Simulation summary

We ran revPBE on Ir4ScSm [F-43m] (remark: doubtful) and found that its electronic density of states near the Fermi level (within about 0.4 eV) is 1.609 states/eV per atom and its near-E_F spin polarization is 61.60 %.
When the (11-20) face of MgPbSe2 [R-3m] (thickness t = 6.1 Å) is calculated with PBEsol, the electron affinity is 4.22 eV.
When a neutral Li vacancy (2-fold site) in LiH2OBr [Cmcm] (40-atom cell) is calculated with PBEsol, the avg. 1NN radial relaxation around the defect (+ outward, − inward) is 0.195 angstrom and the maximum host-atom displacement is 0.212 angstrom.
When the (11-20) face of MnN2Na2 [P-3m1] (thickness t = 8.9 Å) is calculated with PBEsol, the average nearest-neighbor distance ⟨d_NN⟩ is 2.004 angstrom, the separation of the film's two opposite outermost atomic planes is 9.189 angstrom and the shortest interatomic distance is 1.649 angstrom.
We ran r2SCAN+D3(BJ) on a sheet of rhombohedral bismuth selenide (number of layers: 1) and found that its heat of formation is -0.38 eV per atom.
When C3Ge4Sn3 [Cm] is calculated with SevenNet-0 (machine-learned potential) (remark: doubtful: it relaxed to a cell whose proportions differ from the given one's by over 8%), the cell volume per atom is 18.6 Å3/atom.
When SSb2Te2 [P21/m] is calculated with r2SCAN, the highest Gamma-point phonon wavenumber of the calculated cell is 271.9 cm⁻¹.
When the (111) surface of Cu [Fm-3m] (16.8 Å film) is calculated with LDA, the electronic density of states near the Fermi level (within about 0.2 eV) is 0.323 states/eV per atom.
When the (111) face of L12 Ir3Zr [Pm-3m] (thickness t = 11.5 Å) is calculated with PW91, the work function Φ is 4.77 eV.
We ran PBEsol on the (11-20) face of AlCInTe [R3m] (thickness t = 3.9 Å) and found that its calculated energy gap is 1.37 eV.
As measured, Ga2O3 (C2/m) has a formation enthalpy of -1083.5 kJ/mol (298 K). When monoclinic gallium oxide is calculated with PBEsol, the heat of formation is -1.93 eV per atom.
We ran PBE on Cl8Li2MnNa4 [I4/mmm] and found that its lattice parameter a is 7.825 angstrom and its length of lattice vector c is 11.07 angstrom.
When Sb at the Se position (SbSe) (next to 3 W) in Mo3S6Se2W [P3m1] (1 in every 6 substituted) is calculated with PBE+D3(BJ), the lattice parameter a is 3.178 angstrom, the length of lattice vector c is 24.65 angstrom, the mean dopant-site bond length (CN = 3) is 2.808 angstrom and the lattice volume change on a per-atom basis is 0.528 %.
When N substituting for S (site 2 of 2) in MoSeS [P-3m1] (1 in 12) is calculated with r2SCAN+rVV10 (remark: doubtful), the total magnetization of the cell is 0.329 Bohr magnetons and the maximum local spin moment is 0.072 Bohr magnetons.
When the (100) face of FeNi [Pmmn] (thickness t = 6.3 Å) is calculated with PBEsol, the electronic density of states near the Fermi level (within about 0.2 eV) is 1.102 states/eV per atom, the near-E_F spin polarization is -69.62 % and the maximum local spin moment is 2.929 Bohr magnetons.
We ran revTPSS on FeMnSb [P-62m] and found that its electronic density of states near the Fermi level (within about 0.4 eV) is 0.626 states/eV per atom, its near-E_F spin polarization is -12.76 % and its maximum local spin moment is 3.413 Bohr magnetons.